optB88-vdW//rev-vdW-DF2 predicts that the splitting of Ta(CH3O)4* into Ta(CH3O)3* and CH3O* on the Al3Ta(110) surface with aluminum as the outermost layer (remark: this method puts whole depositions too far uphill) has a reaction energy E_rxn, non-interacting separate adsorbates of 0.36 eV.

r²SCAN+rVV10 predicts that Pca2₁ ZrO2 with 12.5% Y on cation sites and compensating vacancies on 3.12% of O sites, dopants filling adjacent cation planes perpendicular to the b axis in turn (stress-free, Zr28Y4O62 cell) (remark: not checked against measurements; the polar phase is strongly distorted) has a bulk modulus (Voigt–Reuss–Hill average) of 203 GPa and a modulus of rigidity (Hill average) of 88 GPa.

PBE0-D3(BJ)//ωB97X-D3(BJ) gives the gas-phase dissociative electron attachment e⁻ + BiPh → Bi⁻ + Ph (remark: not checked against measurements) a 0 K thermochemical threshold energy of 1.18 eV.

CCSD(T)//ωB97X-D3(BJ) predicts that the electron-induced heterolytic cleavage RuClBr → RuCl⁺ + Br⁻ in the gas phase (remark: not checked against measurements) has a 0 K thermochemical threshold energy of 8.35 eV.

r²SCAN ΔSCF on r²SCAN+rVV10 geometries gives a C atom (bonded to 2 O and C, and to O of the surface) of intact adsorbed CF3COOH on a-HfO2 (6.7 OH/nm²) (coverage 0.84 per nm²) (remark: not checked against measurements; one small patch, and a learned potential made the glass; at best metastable, as a reacted form is lower; a bond of the surface opens) a ΔE_B(C 1s) relative to C coordinated by 2 O and one C in CF3COOH gas of -2.38 eV, a C 1s chemical shift in the initial-state approximation, referenced to carbon bonded to 2 O and one C in the free CF3COOH molecule of -0.43 eV and a final-state contribution to the C 1s core-level shift relative to C bonded to 2 O and C in gas-phase CF3COOH of -1.95 eV.

HSE06 on r²SCAN geometries gives a Ga atom (bonded to 4 O; 3.83 Å from the defect) at interstitial H (charge -1; as H on metal; nearest metals Ga at 1.8 Å, In at 2.0 Å, Ga at 2.9 Å, In at 2.9 Å and In at 3.0 Å) in InGaZnO4 in the amorphous phase (remark: such values missed their lab check; a learned potential made the glass; usually not the lowest form at this charge) a ⁷¹Ga quadrupolar coupling constant C_Q of 14.3 MHz.

r²SCAN+rVV10 on rev-vdW-DF2 geometries gives an ordered monolayer of the thiol C18H38S (R-SH → RS* + ½ H2, R = octadecyl) on Cu(100) (clean surface) (5.26 molecules per nm², 2 per cell) (remark: not checked against measurements; without the metal adatoms that real thiolates bind) a SAM formation energy per molecule vs the unfunctionalized surface and gas-phase precursor (negative if exothermic) of -3.21 eV.

r²SCAN+rVV10 predicts that the reaction [S]* + HfCl4 → Cl* + [S]HfCl3* at a full inhibitor layer of butanethiol (bound by BuSH → C4H9* + S* + ½ H2; 2.7 per nm²) on bare W(110) (1.48 nm² cell) (remark: not checked against measurements; an unconfirmed saddle; the top may be a constrained point on the way into the layer) has a transition-state energy referenced to the reactants at infinite separation of -0.26 eV and an activation barrier relative to the adsorbed state of 0.33 eV.